First-principles data

With HSE06 hybrid DFT, we obtain for Bi2SrS6 (space group P-31m) (under uniaxial strain of +2% in the [1-100] direction) a mean atomic volume of 28 Å^3/atom.
With SevenNet-l3i5 (machine-learned potential), we obtain for Cd2Sn2S3Se (space group Cm) a mean atomic volume of 24 Å^3/atom.
Calculations on Al2InP3 (space group Pmn21) with PBEsol0 yield a calculated bandgap energy of 2.5 eV.
Calculations on Ba3SiS5 (space group I4/mcm) with DFT (PBEsol) (remark: without LO-TO splitting) yield a highest-frequency Γ mode without LO–TO splitting of 539 cm-1.
With r2SCAN meta-GGA, we obtain for ordered MgS0.6Se0.2Te0.2 (space group Imm2) (+2.25% [100]/[010] shear strain) a lowest optical-branch frequency at the BZ center (negative for an imaginary mode) of 50.30 cm-1, an average electronic part of the relative permittivity of 4.171 and a static refractive index n(0) averaged over directions of 2.042.
With HSE12s, we obtain for ordered Cs0.5Na0.5MgAs0.75P0.25 (space group I4mm) (under 4 GPa) a calculated bandgap energy of 1.6 eV.
Calculations on In3Rh5PdGd3 (space group Imm2) with r2SCAN meta-GGA (remark: doubtful: the cell and its end members may not have kept one structure) yield a ΔE_mix vs. Fm-3m GdPd2In and Fm-3m GdRh2In of 18.49 meV/atom.
Calculations on NiCo2Al3 (space group P4/mmm) with MS-B86bl yield a N(E) within ~0.2 eV of EF of 0.553 states/eV per atom.
With HSE06 hybrid DFT, we obtain for AlGa2Ni2 (space group P-3m1) (biaxially strained by -0.5% in the (0001) plane) a lowest optical-branch frequency at the BZ center (negative for an imaginary mode) of 158.1 cm-1.
With rVV10, we obtain for AlAuTa2 (space group P4/mmm) a N(E) within ~0.2 eV of EF of 0.542 states/eV per atom and a ⟨vF⟩ of 4.074 10⁵ m/s.
With vdW-DF2, we obtain for CdCa3O4 (space group Pmmm) (remark: without LO-TO splitting) a highest-frequency Γ mode without LO–TO splitting of 435 cm-1.
With r²SCAN+SOC, we obtain for Be2Cd2ZnHgS6 (space group Cm) a mean atomic volume of 21 Å^3/atom.
Calculations on ordered Mg0.5Zn0.5SiP2 (space group I-4) with r2SCAN meta-GGA yield a formation energy per atom of -0.4 eV per atom.
With DFT (PBEsol), we obtain for CoTiGe2Si2 (space group R3m) a N(E) within ~0.2 eV of EF of 0.354 states/eV per atom, a G_VRH of 68.31 GPa, a Hill-averaged Young's modulus of 175.3 GPa, a stiffness matrix element C11 of 195.8 GPa, a stiffness matrix element C12 of 113.6 GPa and a stiffness matrix element C13 of 79.16 GPa.
Calculations on NiCrBaAs2 (space group I-4m2) (biaxially strained by +2.4% in the (100) plane) with r²SCAN+rVV10 (remark: doubtful) yield a N(E) within ~0.2 eV of EF of 0.343 states/eV per atom, a degree of spin polarisation around EF of 93.32 %, a maximum local spin moment of 2.895 μ_B, a strain energy of 10.23 meV/atom and an average of the two in-plane principal stresses (tension taken as positive) of 3.168 GPa.
With PBEsol+U, we obtain for TiSc2O (space group P63/mmc) a N(E) within ~0.2 eV of EF of 0.794 states/eV per atom.